| formula | space group | system | method | remark | result |
|---|---|---|---|---|---|
| m-HfO₂(001) between two Ti₃AlC(001) contacts | - | Hf atom (bonded to 4 O at 1.96 to 2.47 Å, 1 Cl at 2.95 Å, 1 Al at 2.99 Å and 1 Ti at 3.24 Å; bonded to the added Cl; 2.6 Å into the monoclinic HfO2(001) from the electrode's outer plane) at Cl on O's site (2.2 Å into the monoclinic HfO2(001) from the electrode's outer plane) in a stack | r2SCAN | one small model of the interface; the stack's own moments are left out | Bader charge of Hf (ground state) 2.00 e; gain of electrons on the atom with a core hole (in the bands within about 1 eV of the Fermi level) 0.72 |
| clean (100) face of silicon with p(2×2)-ordered buckled dimers | - | band of the C-H stretch of CH3 bonded to N (the lower in wavenumber of 2 such; one mode per cell) at the reacting site after the step HfCp(NMe2)3 → Hf(C5H5)(NMe2)2* + NMe2*, 1.2 nm² surface cell | rev-vdW-DF2 | the product may have lower forms | harmonic wavenumber 2824 cm-1 |
| alpha-Al₂O₃ | - | defect pair of a carbon-on-aluminum substitution and a carbon-on-aluminum substitution, charge +3, spin 1/2, about C1 symmetry, nucleus: O with 3 Al at 1.80 to 1.84 Å, 2.63 Å from the atom with the most spin | PBEsol on HSE06 geometries | - | isotropic ¹⁷O hyperfine coupling a -6.64 MHz; axial ¹⁷O hyperfine coupling b (A∥ = a + 2b) -9.55 MHz; quadrupole coupling eQVzz/h of ¹⁷O 3.40 MHz; net spin on the atom (in its Voronoi cell) 0.059 electrons |
| bare NiAl(110) surface | - | ordered monolayer of the carboxylic acid C9H18O2 (R-COOH → RCOO* + ½ H2, R = octyl) | BEEF-vdW on rev-vdW-DF2 geometries | this kind of calculation missed its lab check | packing density with the lowest energy per molecule (out of 3.46 and 4.33) 4.33 molecules/nm² |
| Cl-adsorbed Co(0001) (θ = 9.5 Cl/nm², initially adsorbate-free surface) | - | removal of one surface atom as CoCl3(g), 0.63 nm² supercell | rev-vdW-DF2//r2SCAN+rVV10 | not checked against measurements; an upper bound; its electronic state is in doubt | removal energy (at the easiest site found, with any ligands taken from the surface) 4.11 eV |
| reaction of adsorbed Hf(NH₃)F₄ to give adsorbed Hf(NH₂)(HF)F₃ on a slab of HfN(100) terminated by Hf/N | - | - | r2SCAN+rVV10//rev-vdW-DF2 | the same calculation in rev-vdW-DF2 missed its lab check | activation barrier from the adsorbed reactant 1.60 eV |
| short-circuited Mo(110)/wurtzite Al₀.₆₇Sc₀.₃₃N(0001)/Mo(110) capacitor | - | 8 cation planes thick, ordered alloy with zigzag chains of the rarer cation, bcc Mo strained to fit the film, single domain, with In in place of all the outermost cations at its top interface, polarized away from the top interface, at the interface that the polarization points toward | r2SCAN+rVV10 | not checked against measurements; an interface reacted | areal density of contacts from the film's Sc to the electrode's Mo 15.7 per nm²; shortest length of contacts from the film's Sc to the electrode's Mo 2.78 Å; mean length of contacts from the film's Sc to the electrode's Mo 3.43 Å |
| W_Hf near the a-HfO₂/monolayer WSe₂ interface | - | 1.8 Å from interface 1 in a-HfO₂, coordinated by 5 O | r2SCAN+rVV10 | one site in one model; includes a wider rearrangement of the stack; the same calculation in HSE06 missed its lab check | effective correlation energy U (charge +1) 0.90 eV |
| 4H-SiC | - | ruthenium interstitial, N↑ − N↓ equivalent to 1 μB at q = -1 and 0 μB at q = -2 | r2SCAN | such values missed their lab check | relaxation energy (charge -1, from the geometry of charge -2) 0.50 eV; Huang Rhys factor (charge -1, from the geometry of charge -2) 17; effective phonon energy (charge -1, along the -1/-2 configuration coordinate) 26 meV; relaxation energy (charge -2, from the geometry of charge -1) 0.53 eV; Huang Rhys factor (charge -2, from the geometry of charge -1) 14; effective phonon energy (charge -2, along the -1/-2 configuration coordinate) 34 meV |
| wurtzite GaN | P63mc | B on Ga's site next to interstitial F, charge 0, C1 but nearly Cs symmetry, atom: the defect's B, with 1 F and 3 N as neighbours | r2SCAN | - | single-atom (Einstein) wavenumber (stiffest axis, with all other atoms held) 954 cm-1; single-atom (Einstein) wavenumber (middle axis, with all other atoms held) 650 cm-1; single-atom (Einstein) wavenumber (softest axis, with all other atoms held) 632 cm-1 |
| cubic Al | Fm3̄m, No. 225 | one argon atom captured by a single vacancy, p(Ar) = 1 bar, vacancies in thermal equilibrium, compound formation neglected | PBEsol on rescaled r2SCAN geometries | not checked against measurements | log10 of the solubility in Ar atoms per host atom (100 °C) -69.5; log10 of the solubility in Ar atoms per host atom (400 °C) -41.4; log10 of the solubility in Ar atoms per host atom (800 °C) -28.3 |
| the gas-phase oxidative addition IrCl3 + N2H4 → Ir(NH2)2Cl3 | - | - | ωB97M-V//ωB97X-D3(BJ) | this method missed its lab check on activation energies; strong spin-orbit coupling is left out | activation enthalpy at 298 K (from separated reactants, triplet path) -35.8 kJ/mol |
| interstitial O near the interface of amorphous SiO2 on amorphous InGaZnO4 (model 2) | - | 1.1 Å into the amorphous SiO2 from interface 2, bonded to 1 In + 1 O at charge +1, bonded to 3 In at charge -2 | HSE06 | one site in one model; a metastable level; the glass itself may hold the carrier; includes a wider rearrangement of the stack; the defect moves or rebonds away from this site; not converged with the cell's size; this method missed its lab check; includes rebonding | vertical level above valence band of amorphous InGaZnO4 (charge -1 to -2) 3.10 eV; relaxation energy after the vertical transition (charge -1 to -2) 2.13 eV; mass-weighted displacement ΔQ between the charge states (-1/-2) 8.9 amu^½ Å |
| SiO2 on the polar faces of 4H-SiC | - | Si atom (bonded to 4 O at 1.56 to 1.81 Å; 3.0 Å from the defect's centre; 4.8 Å into the amorphous SiO2 from the interface at the C face (000-1) of 4H-SiC) at an O vacancy (charge +2; 2.5 Å into the amorphous SiO2 from the interface at the C face (000-1) of 4H-SiC) in a stack | HSE06 | one small model of the interface; atoms move off their sites | intrinsic-atomic-orbital (IAO) charge of Si (ground state) 1.83 e |
| hexagonal titanium aluminum carbide (Ti₂AlC) | P6₃/mmc, No. 194 | phosphorus interstitial, p(PH₃) = p(H₂) = 1 bar, assuming no compound formation | RPBE on rescaled r2SCAN geometries | not checked against measurements; beyond the dilute limit, so only a formal value | log10 of the solubility in P atoms per host atom (100 °C) 2.6; log10 of the solubility in P atoms per host atom (400 °C) 1.7; log10 of the solubility in P atoms per host atom (800 °C) 1.5 |
| hexagonal La2O3 | P-3m1 | Co on La's site, net spin 3 μB at charge -1 and 2 μB at charge -2, in a metastable form at charge -2 | r2SCAN | it has rearranged away from the named sites | mass-weighted displacement ΔQ between the charge states (-1/-2) 6.98 amu^½ Å; largest displacement of an atom between the charge states (-1/-2) 0.79 Å |
| wurtzite Zn0.67Mg0.33O with Si on 2.08% of the cation sites and compensating vacancies on 2.08% of the cation sites | - | stress-free, one quasi-random Zn30Mg16SiO48 cell | r2SCAN+rVV10 | - | mean Born effective charge of Zn (perpendicular to c) 2.00 e; mean Born effective charge of Zn (along c) 2.04 e; mean Born effective charge of Mg (perpendicular to c) 1.91 e; mean Born effective charge of Mg (along c) 1.98 e; mean Born effective charge of Si (perpendicular to c) 3.05 e; mean Born effective charge of Si (along c) 3.52 e |
| W monomer at an A step (square microfacet) on Ag(111) | - | - | transition-state theory on PBEsol with r2SCAN+rVV10's prefactor | the same calculation in r2SCAN+rVV10 missed its lab check on barriers; the adatom is metastable, as it's lower once it enters or rearranges the surface; the prefactor is assumed, and may be tenfold off; only a scale, as the barrier is under 3 kT | rate per path of descending the step by exchange (25 °C) 3e+11 s⁻¹; rate per path of descending the step by exchange (100 °C) 3.9e+11 s⁻¹; rate per path of descending the step by exchange (250 °C) 5.2e+11 s⁻¹; rate per path of descending the step by exchange (400 °C) 6.1e+11 s⁻¹ |
| hydroxylated bixbyite Y2O3(111), with 3.1 bridging OH per nm² | - | etch step HF(g) → F (on 1 Y) + H (on 1 O) (HF splitting its H-F bond, starting over Y and O), 1.94 nm² cell | HSE06-D3(BJ)//r2SCAN+rVV10 | not checked against measurements | reaction energy (from the separated reactants to the product) -1.92 eV |
| (Mg, Mo)-codoped t-HfO₂ (P42/nmc) with dopants on 3.12% and 3.12% of cation sites, respectively | - | stress-free, Hf₃₀MgMoO₆₄ SQS supercell, one configuration | r2SCAN+rVV10 | - | density 10.217 g/cm³ |
| enol of 2,4-pentanedione on the clean gold (111) surface | - | associative (non-dissociative) adsorption at 0.86 nm⁻² | r2SCAN+rVV10 | the real surface's reconstruction is left out | net Bader charge on the adsorbate 0.03 e; work function change on adsorption -0.67 eV |
| reaction Cu(hfac)(cod)* → Cu(cyclo[CH2CH2CHCHCH2CHCHCH])(hfac)* + H* on Al-terminated θ-CuAl2(001) precovered with 13.7 H per nm² | - | 1.83 nm² cell, cod: 1,5-cyclooctadiene, hfac: hexafluoroacetylacetonate | RPBE//rev-vdW-DF2 | the surface itself rearranges; the layer rearranges into a higher form than its reference, and a lower one may exist; may include a further rebuilding of the surface; it binds differently on the clean surface | energy of the transition state less that on the clean surface, both relative to the gas 1.28 eV |
| reaction Pt(CH3)3(Cp)* → Pt(CH3)3* + (Cp)* on Si-terminated PtSi(011) (axes b < a < c) precovered with 3.8 N(CH3)2 per nm² | - | supercell area of 1.58 nm² | RPBE//rev-vdW-DF2 | the clean surface's value is doubtful; DFT didn't follow the whole path; it binds differently on the clean surface | energy of the transition state less that on the clean surface, both relative to the gas 1.91 eV |
| ordered Hf₀.₅Zr₀.₅O₂ | Pc, No. 7 | defect pair of a fluorine-on-oxygen substitution and the hydrogen interstitial, on the O sublattice with 1 Hf and 2 Zr neighbours, average bond length 2.11 Å, total magnetization 1 μB for q = +1 and 0 μB for q = 0, in a metastable structure at q = +1 | HSE06 | one charge is never the lowest (negative U) | transition level above valence band (+1/0) 1.92 eV; transition level below conduction band (+1/0) 3.70 eV |